Calculated properties

r2SCAN+rVV10//rev-vdW-DF2 gives the dissociation of adsorbed Mo(PF3)4 into adsorbed Mo(PF3)3 and PF3 on the Si-terminated Mo5Si3(110) surface (remark: the same calculation in rev-vdW-DF2 missed its lab check; no saddle was found on the path) a barrier along the proposed path, relative to the adsorbed reactant of 0.65 eV.
optB86b-vdW predicts that a parallel bilayer of WSi2N4 sliding from AbBcBbA BcCaCcB to AbBcBbA CaAbAaC stacking (under a vertical pressure of 2 GPa, sites lettered from the bottom, anions in capitals) (remark: not checked against measurements) has a formation energy of a shear domain wall within the FK model of 1.996 eV/nm, an energy per unit length of a tensile strain soliton (FK model) of 3.328 eV/nm and a Frenkel–Kontorova soliton width for a tensile wall of 9.73 nm.
ωB97M-V//ωB97X-D3(BJ) gives the gas-phase dissociative electron attachment e⁻ + Sc(SMe)3 → Sc(SMe)2 + SMe⁻ (remark: not checked against measurements) a 0 K thermochemical threshold energy of 1.92 eV.
RPBE on r2SCAN geometries gives In diffusion via vacancies in hexagonal tungsten carbide (WC) (space group P-6m2) (on W's site, paired with a vacancy of W) (remark: not checked against measurements; activation energies built on it missed their lab check) a migration barrier within the (001) plane of 4.06 eV, an upper limit on the migration energy for diffusion in all three dimensions of 4.06 eV and an E_saddle,max (solute hops) − E_min (solute–vacancy pair) of 1.62 eV.
r²SCAN predicts that an As dangling bond (backed by two Ga) with O in place of the As near the interface of Al2O3 on As-terminated GaAs(001) (0.7 Å into the GaAs from interface 1, the upper As-terminated (001) face of GaAs against Al2O3) (remark: one site in one model; shallow levels aren't counted) has a stable charge state q for EF anywhere in the GaAs band gap of 0.00 e.
HSE06 on r2SCAN geometries predicts that a Ga atom (bonded to 5 O; 2.51 Å from the defect) at interstitial H (charge -1; as a hydroxyl; nearest metals Ga at 2.2 Å, Zn at 2.4 Å, Zn at 2.5 Å, Ga at 2.5 Å and Zn at 2.6 Å) in amorphous In-Ga-Zn oxide (In:Ga:Zn = 1:2:1) (remark: such values missed their lab check; a learned potential made the glass; metals trap two of the electrons, and in HSE06 such forms are almost never as stable as charge +1; includes a lasting rearrangement of the glass) has a ⁷¹Ga quadrupole coupling constant (C_Q) of 9.2 MHz.
r2SCAN+rVV10 gives a Cl atom (bonded to 3 Cu of the surface; one of 2 alike) of the adsorbed product of the step WCl4* → WCl3* + Cl* (earlier: WCl5 dissociates at its bond to Cl) on clean (111) surface of copper (coverage 1.14 per nm²) (remark: the product may have lower forms) a shortest Cl–Cu bond length to the surface of 2.34 Å, a longest Cl–Cu bond length to the surface of 2.38 Å and a vertical offset Δz from the highest non-H atom of the pre-adsorption surface of 1.9 Å.
RPBE ΔSCF on r2SCAN+rVV10 geometries predicts that a Si atom (in C5H16NSi2; bonded to N and 3 C) of reacted SiMe3(NHSiMe3) (split into C5H16NSi2 (on Co) and CH3 (on Co)) on clean (0001) surface of cobalt (coverage 0.68 per nm²) (remark: its lab check passed, but had no case like this; other products may be lower) has a Si 2p3/2 binding energy (referenced to the Fermi level, calibrated to one measured line) of 100.68 eV.
HSE predicts that C at an interstitial site near the interface between (0001)-oriented 4H-SiC and its Al2O3 overlayer (0.5 Å into the amorphous Al2O3 from interface 2, the C face, (000-1), of 4H-SiC against Al2O3, bonded to 1 C + 3 Si at charge +2, bonded to 2 Al + 1 C + 1 Si at charge -4) (remark: one site in one model; includes a wider rearrangement of the stack; involves a charge that breaks a bond of the interface's own; not converged with the cell's size; this method missed its lab check) has an Et − Ev (0/-2), 4H-SiC of 1.49 eV, a 0/-2 ionization level below the CBM of 4H-SiC of 1.65 eV, a 0/-2 CTL referenced to the VBM of amorphous Al2O3 of 3.89 eV and an E_CBM(a-Al2O3) − ε(0/-2) of 1.54 eV.
RPBE on rescaled r2SCAN geometries gives interstitial P in NiSi (space group Pnma) (another low site, P takes a site of Ni and pushes that atom out, P next to 3 Ni and 4 Si, host Ni displaced off the lattice sites, 0.54 Å from the nearest ideal Ni site) (remark: not checked against measurements; the lowest interstitial has a host atom off its site, which may take a high barrier to reach) a site energy relative to the r2SCAN minimum, P surrounded by 5 Ni and 2 Si with a single Si-on-Ni antisite and displaced host Ni, ZPE-uncorrected of -0.02 eV.
rev-vdW-DF2//r2SCAN+rVV10 predicts that the reaction Ga(OH)3* → Ga vacancy + Ga(OH)3(g) at a top Ga atom (originally bonded to 5 F) on GaF3(01-12) at its fivefold site (2.01 nm² cell) (remark: not checked against measurements) has an energy to desorb the etch product of 4.69 eV.
r²SCAN predicts that a Ga atom (bonded to 5 O at 1.86 to 2.13 Å) in amorphous indium-gallium oxide (1:1 In:Ga) (defect-free, quenched sample 6) (remark: such values missed their lab check; a learned potential made the glass) has a ⁷¹Ga quadrupole coupling constant (C_Q) of 12.0 MHz and an electric-field-gradient (EFG) asymmetry η of 0.56.
HSE06 ΔSCF on r2SCAN+rVV10 geometries predicts that a surface Ga atom (bonded to H and 3 N; 0.1 Å above the adsorbate-free surface's top heavy atom; one of 2 alike) beside reacted trisilylamine (split into H7NSi3 (on N) and 2 × H (on Ga)) on pristine GaN(10-10) (coverage 1.01 per nm²) (remark: its lab check passed, but had no case like this; other products may be lower) has a Ga 2p3/2 chemical shift referenced to the substrate's own Ga 2p3/2 line of 0.35 eV.
r2SCAN on r2SCAN+rVV10 geometries predicts that one Ne atom in glassy HfAl2O5 (at one cell's lowest site, centred 2.25 Å from the nearest atom of the undisturbed glass, closest contact Ne to O 2.41 Å) (remark: not checked against measurements; a learned potential made the glass) has a binding energy of the dissolved species in the host (free gas as zero, negative if bound) of 0.66 eV.
r²SCAN gives a Zn atom (bonded to 5 O; 3.45 Å from the defect) at an O vacancy holding one H (charge +1; as H on metal; the missing O was bonded to 1 Ga and 3 Zn; nearest metals Ga at 1.7 Å, Zn at 2.0 Å, Zn at 2.3 Å, Zn at 2.4 Å and Zn at 3.4 Å) in amorphous gallium-zinc oxide (1:5 Ga:Zn) (remark: such values missed their lab check; a learned potential made the glass) a QCC C_Q for Zn-67 of -11.2 MHz and an electric-field-gradient (EFG) asymmetry η of 0.57.
GGA-PBEsol gives the Rh2Si-terminated MnP-type RhSi(101) / 7 atomic planes of N-terminated rock-salt TiN(111) / Rh2Si-terminated MnP-type RhSi(101) junction (listed from the bottom up, matched at 4:14:4 surface cells, strained by up to 3.8%, each crystal's close-packed rows turned from the last one's by 8° then 8°, the two leads aligned) (remark: the same calculation in r2SCAN missed its lab check; an idealized interface; a lower structure may exist) a Wad at the lower RhSi/TiN interface of 2.35 J m-2.
transition-state theory with Eckart tunneling on PW6B95-D3(BJ)//ωB97X-D3(BJ) predicts that the gas-phase abstraction Ru(cod)(CO)3 + H → Ru(cyclo[CH2CH2CHCHCH2CHCHCH])(CO)3 + H2 (cod: 1,5-cyclooctadiene) (remark: not checked against measurements) has a log10 of the bimolecular rate constant in cm³/(molecule·s) at 100 °C (high-pressure limit) of -11.4, a log10 of the bimolecular rate constant in cm³/(molecule·s) at 200 °C (high-pressure limit) of -11.2, a log10 of the bimolecular rate constant in cm³/(molecule·s) at 300 °C (high-pressure limit) of -11.1 and a log10 of the bimolecular rate constant in cm³/(molecule·s) at 400 °C (high-pressure limit) of -11.0.
r2SCAN ΔSCF on r2SCAN+rVV10 geometries predicts that a C atom (in C9H15Pt; bonded to 3 H and Pt; 5.7 Å above the adsorbate-free surface's top heavy atom) of the adsorbed product of the step Pt(MeCp)Me3 → C9H15Pt* + H* (Pt(MeCp)Me3 dissociates at a C-H bond of the ring's methyl) on clean (111) surface of platinum (coverage 0.94 per nm²) (remark: not checked against measurements; the program warned about the relaxation's electronic state; the product may have lower forms) has an initial-state part of the C 1s shift (relative to C bonded to 3 H and Pt in gaseous Pt(MeCp)Me3, after adding the adsorbate-free surface's work function) of 2.19 eV.
HISS predicts that Ge on Si's site near the interface of HfO2/SiO2 on Si(001) (0.7 Å into the amorphous SiO2 from interface 2, the first interface of SiO2 with HfO2, at a site bonded to 4 O) (remark: one site in one model; a metastable level in HSE06; includes a wider rearrangement of the stack; not converged with the cell's size; the same calculation in HSE06 missed its lab check) has a 0/-1 CTL with respect to the VBM of Si of 1.04 eV.
r2SCAN+rVV10 gives a shorted capacitor of polar (Pca21) Hf0.5Zr0.5O2 (111) between Pt(111) electrodes (6 cation planes thick, ordered alloy, fcc Pt strained to fit the film, abrupt single-domain model, polarization counted from cubic fluorite, polarized from bottom to top, with one O vacancy just above cation plane 5 from the bottom (by its place in the cubic fluorite), on a site that is threefold in the bulk, one per 45 Å², neutral cell, planes counted from the interface that the polarization points away from) (remark: not checked against measurements; an electrode reconstructed; the vacancy moved to another sort of site, and these values are for that one) an average cation Bader charge in cation layer 1 of 2.62 e, an average cation Bader charge in cation layer 2 of 2.67 e, an average cation Bader charge in cation layer 3 of 2.67 e, an average cation Bader charge in cation layer 4 of 2.67 e, an average cation Bader charge in cation layer 5 of 2.67 e and an average cation Bader charge in cation layer 6 of 2.51 e.
r2SCAN-D4 on a saddle from the learned potential OrbMol-v2 gives the metathesis reaction Co(CH2CHCH2)(CO)3 + Al(CH3)3 → Co(CH3)(CO)3 + Al(CH2CHCH2)(CH3)2 in the gas phase (remark: not checked against measurements; DFT didn't confirm this saddle) an electronic energy of the transition state for step 1 of 2 on the singlet pathway relative to the separated reactants of 68.7 kJ/mol.
TASK on r2SCAN geometries predicts that GaAlAs2 (P-4m2) with a substitutional Mg concentration of 3.4×10²⁰/cm³ (3.12% of Al lattice sites) (ordered alloy, periodic array of neutral dopants, at the undoped r2SCAN lattice, no spin-orbit coupling) (remark: not checked against measurements) has a hole Fermi energy measured down from the top of the valence band of 0.118 eV and a conduction band edge energy measured from the Fermi level of 2.082 eV.
HSE06 ΔSCF on r2SCAN+rVV10 geometries predicts that a C atom (in C2H6N; bonded to 3 H and N; one of 2 alike) of the adsorbed product of the step Ta(NMe2)5 → Ta(NMe2)4* + NMe2* on clean monoclinic HfO2(-111) slab (coverage 0.76 per nm²) (remark: not checked against measurements; the product may have lower forms) has a C 1s XPS binding-energy shift relative to C bonded to 3 H and N in gas-phase pentakis(dimethylamino)tantalum of -0.60 eV.
r²SCAN predicts that the recoil ejection of H from the surface of Si(111) with an on-top H monolayer (one per top Si) plus an additional 0.9 HF per nm² (kick along the outward normal to the H atom, which has 1 H-Si bond to the surface and lies 0.69 Å below the highest atom, 1.15 nm² cell at 0 K) (remark: this method missed its lab check on differences between elements' cohesive energies) has an energy required to fully detach neutral H without re-optimisation of any atomic positions of 3.46 eV.
r²SCAN gives an O atom (bonded to 1 In and 2 Zn; to 1 In and 3 Zn without the defect; 2.00 Å from the defect) at interstitial H (charge +1; as a hydroxyl; nearest metals Zn at 2.3 Å, Zn at 2.4 Å, Zn at 2.5 Å, Zn at 2.8 Å and In at 3.3 Å) in amorphous indium-zinc oxide (1:3 In:Zn) (remark: not checked against measurements; a learned potential made the glass; includes a lasting rearrangement of the glass; without the cell's charged background, about 0.2 eV higher per unit of positive charge; with the core hole its sign may differ) an initial-state contribution to the O 1s binding energy shift from the average over O atoms in the defect-free film of 0.39 eV and an O 1s BE shift (initial state only, same atom, defective minus pristine) of 0.38 eV.
HSE06 on r2SCAN geometries predicts that substitutionally O-doped InAlP2 (P-4m2, 6.25% of P sites, 1.4×10²¹ cm⁻³) (ordered alloy, periodic array of neutral dopants, at the undoped r2SCAN lattice, no spin-orbit coupling) (remark: not checked against measurements; one dopant per cell can't show mixed charge states) has a number of free charge carriers in the host bands per impurity atom of 0.00.
r²SCAN gives a free-standing 1.9 nm thick (10-10) film of Pt2Al3 (space group P-3m1) (16 atomic layers, both faces Al-terminated, 300 K, current along [1-210]) (remark: not checked against measurements) a ballistic conductance per width G/W at -0.2 eV relative to the Fermi level of 10.8 G₀/nm, a ballistic conductance per width G/W at -0.1 eV relative to the Fermi level of 10.3 G₀/nm, a ballistic conductance per width G/W at +0.1 eV relative to the Fermi level of 8.73 G₀/nm and a ballistic conductance per width G/W at +0.2 eV relative to the Fermi level of 8.43 G₀/nm.
HSE06 on r2SCAN geometries gives an O atom (bonded to 3 Ga; 3.14 Å from the defect) at interstitial H (charge -1; as a hydroxyl; nearest metals Ga at 2.4 Å, Ga at 2.4 Å, Ga at 2.5 Å, Ga at 3.0 Å and Ga at 3.2 Å) in non-crystalline Ga2O3 (remark: such values missed their lab check; a learned potential made the glass; metals trap two of the electrons) a C_Q (e²qQ/h) of ¹⁷O of 5.26 MHz.
PW6B95-D3(BJ)//ωB97X-D3(BJ) predicts that the gas-phase oxidative addition RhCp + PH3 → RhH(PH2)Cp (remark: the same calculation in ωB97M-V missed its lab check on activation energies; one step's saddle wasn't found in DFT) has an enthalpy of the transition state at 298 K relative to the separated reactants for step 2 of 2 on the triplet pathway of -110.7 kJ/mol.
r2SCAN on HSE06 geometries gives Mg-site Pt (Pt_Mg) in magnesium oxide (MgO) (charge 0, spin 1, about Oh symmetry, nucleus: Mg with 6 O at 2.10 to 2.12 Å, 2.99 Å from the atom with the most spin, mean of 12 alike) (remark: the isotropic part lacks core polarization) an A_iso(²⁵Mg) of 0.38 MHz and a ²⁵Mg axial hyperfine parameter b (A∥ = a + 2b) of -0.12 MHz.
GGA-PBEsol predicts that La-substituted Pbca HfO2 (antipolar orthorhombic), La/(all cations) = 12.5%, compensating O vacancy site fraction = 3.12% (clamped to the polar phase's (111) plane at +2% biaxial strain, in its own lowest orientation, one quasi-random Hf28La4O62 cell) (remark: not checked against measurements) has a ΔE relative to the m-phase film of -12.7 meV per formula unit.
PBEsol ΔSCF on r2SCAN geometries gives a Ca–Si defect pair (Ca_Al–Si_Al) in sapphire (alumina) (charge 0, atom: Ca with 6 O at 2.07 to 2.33 Å, part of the defect) (remark: such values missed their lab check, which had only other elements) a Ca 2p XPS chemical shift vs. Ca on the Al site (q = -1) of 0.52 eV.